Calculations on B on Ga's site next to a vacancy of As in zinc-blende GaAs (space group F-43m) (charge 0, spin 1/2, about Cs symmetry, nucleus: As with 4 Ga at 2.45 to 2.46 Å, 5.87 Å from the atom with the most spin) with PBEsol on HSE06 geometries (remark: this charge is never the stable one; the isotropic part lacks core polarization; in a test radical the isotropic part was over 25% off the all-electron value) yield an A_iso(⁷⁵As) of 87.8 MHz and an axial hyperfine interaction parameter b for ⁷⁵As (where A∥ = a + 2b) of 6.07 MHz.